r²SCAN+rVV10 gives an Al atom (bonded to 3 C, and to N of the surface) of intact adsorbed AlEt3 on clean (10-10)-oriented GaN surface (coverage 1.01 per nm²) (remark: at best metastable, as a reacted form is lower) a shortest Al–C bond of 1.98 Å, a longest Al-C bond distance of 2.23 Å, an Al–N bond length to the surface of 1.90 Å and a height above the topmost non-hydrogen atom of the adsorbate-free surface of 1.8 Å.